Simulation summary

Within harmonic transition-state theory on rev-vdW-DF2, the reaction Ni(CH2CHCH2)(Cp)* → Ni(CH2CHCH2)* + (Cp)* on Ni-terminated δ-Ni2Si(100) (axes b < a < c) precovered with 2.9 N(CH3)2 per nm² (surface cell area 1.05 nm²) (remark: this method missed its lab check on clean surfaces' barriers; the barrier may be too high, as the path starts above the reactants' lowest state; the layer rearranges into a higher form than its reference, and a lower one may exist; may be too fast, as any rise to the separated fragments isn't counted) is found to have a decadic logarithm of the reactive sticking coefficient at 300 °C in the absence of blocking by the layer of -4.2. Within RPBE on r²SCAN geometries, vacancy-assisted Ta migration in AlCV2 (P6_3/mmc, No. 194) (substitutional on the Al site, paired with V_Al) (remark: not checked against measurements) is found to have a solute–vacancy binding enthalpy at 0 K (positive when the pair is bound) of 0.00 eV. Within ωB97M-V//r²SCAN+rVV10, the ligand transfer Cl* + Al(CH3)3 → CH3* + AlCl(CH3)2, which hands CH3 to a top Cu atom (originally bonded to 3 Cl) on CuCl(110) (1.60 nm² cell) (remark: not checked against measurements; the whole slab distorted, so it may not be the real surface) is found to have an E_ads before reaction (negative = bound) of -0.71 eV and an energy of the separated products relative to the separated reactants, in the most stable surface configuration found of -0.05 eV. Co(acac)3 adsorbed on Co/Si-terminated CoSi(100) precovered with 1.3 acac per nm² (1.56 nm² cell, acac: acetylacetonate) was studied in rev-vdW-DF2 (remark: this method missed its lab check on clean surfaces), where its adsorption energy E_ads (negative = bound) equals -0.92 eV. A surface O atom (bonded to H and 3 La, and to Mo of the adsorbate; donating an H bond to Cl; 0.1 Å below the adsorbate-free surface's top heavy atom) beside intact adsorbed MoO2Cl2 on hydroxylated (0001) slab of hexagonal La2O3 (OH coverage: 10.0 nm⁻²) (surface concentration Γ = 0.83 nm⁻²) was studied in r²SCAN+rVV10 (remark: one of several forms of this termination; the surface is metastable, as it has a lower form; partly dissociated, with a bond stretched by over 18%; a bond of the surface opens), where its O–H bond length equals 0.97 angstrom, its shortest O–La bond length equals 2.53 angstrom, its largest bonded O–La distance equals 3.05 angstrom, its bond length between surface O and adsorbate Mo equals 2.43 angstrom and its H···Cl distance of the donated hydrogen bond equals 2.40 angstrom. Within LAK on r²SCAN geometries, an O atom (bonded to 2 Ga and 1 Zn; 3.45 Å from the defect) at an O vacancy (charge +2; the missing O was bonded to 1 Ga and 2 Zn; nearest metals Ga at 1.9 Å, Zn at 2.6 Å, Zn at 3.0 Å, Ga at 3.0 Å and Zn at 3.6 Å) in amorphous oxide of Ga and Zn in the atomic ratio 1:2 (remark: such values missed their lab check; a learned potential made the glass) is found to have a C_Q (e²qQ/h) of ¹⁷O of 4.19 MHz. A Zn atom (bonded to 4 O; 2.75 Å from the defect) at an O vacancy holding two H (charge +2; as one H on metal and a hydroxyl; the missing O was bonded to 1 In and 3 Zn; nearest metals Zn at 1.7 Å, In at 1.9 Å, Zn at 2.2 Å, Zn at 2.7 Å and In at 3.3 Å) in amorphous oxide of In and Zn in the atomic ratio 1:2 was studied in r2SCAN (remark: not checked against measurements; a learned potential made the glass; without the cell's charged background, about 0.2 eV higher per unit of positive charge; with the core hole its sign may differ), where its ΔE_B(Zn 1s, initial state) with respect to the pristine-film Zn average equals 0.13 eV and its initial-state Zn 1s core-level binding energy shift relative to the same atom in the defect-free structure equals 0.11 eV. Within HISS, a v_Y center in cubic O3Y2 (Ia-3, No. 206) (Y site type: 6 × O at mean 2.28 Å, spin polarization 1 μB at q = -2 and 0 μB at q = -3) (remark: one charge is never the lowest (negative U)) is found to have a mass-weighted structural difference ΔQ = (Σ m_i ΔR_i²)^½ between charge states -2 and -3 of 2.77 amu^½ Å and a largest shift in atomic position between the relaxed -2 and -3 charge states of 0.17 angstrom. gaseous Mo(CO)5(PH3) (name: pentacarbonyl(phosphine)molybdenum) was studied in binary-encounter-Bethe (BEB) theory on G0W0 levels//ωB97X-D3(BJ) (remark: not checked against measurements), where its total ionization cross section at an incident electron energy of 8 eV equals 0.0511 Å², its total ionization cross section at an incident electron energy of 10 eV equals 1.16 Å², its total ionization cross section at an incident electron energy of 12 eV equals 2.25 Å², its total ionization cross section at an incident electron energy of 15 eV equals 4.06 Å², its total ionization cross section at an incident electron energy of 20 eV equals 9.23 Å² and its total ionization cross section at an incident electron energy of 30 eV equals 17.3 Å². Within optB86b-vdW on r²SCAN geometries, an In_i center in CNTi2 (I4_1/amd, No. 141) (alloy with ordered site occupancies) (remark: not checked against measurements; it pushes an atom of N off its site) is found to have a heat of solution of In from bulk indium of 12.30 eV. An H atom (neighbours Zn at 1.64 Å (which has 3 O), In at 2.06 Å (6 O); nearest O at 2.56 and 2.63 Å; H at 2.09 Å) at an O vacancy holding two H (charge 0; as two H on metals; the missing O was bonded to 3 In and 1 Zn; nearest metals In at 2.2 Å, Zn at 2.2 Å, In at 2.3 Å, In at 2.5 Å and Ga at 3.2 Å) in amorphous indium gallium zinc oxide with an atomic ratio of In:Ga:Zn = 4:1:1 was studied in r2SCAN (remark: such values missed their lab check, which had only other elements; a learned potential made the glass), where its ²H C_Q equals 0.047 MHz and its electric field gradient asymmetry parameter equals 0.50. a N3≡Ga• dangling bond near the SiO2/Al0.25Ga0.75N polar-face interfaces (0.6 Å into the Al0.25Ga0.75N from interface 1, the metal face, (0001), of Al0.25Ga0.75N against SiO2, total charge 0, reaction: among the atoms of Ga-H + HCl, a step that breaks Ga-O, Ga-H and Cl-H and forms Al-Cl and H-H) was studied in RPBE (remark: one path at one site in one model; an end point may not be fully relaxed; may include a change elsewhere in the stack; the path dips below its end; not checked against measurements), where its energy of the reaction end point, taking the isolated charge-neutral passivated site plus HCl(g) as zero equals 0.48 eV.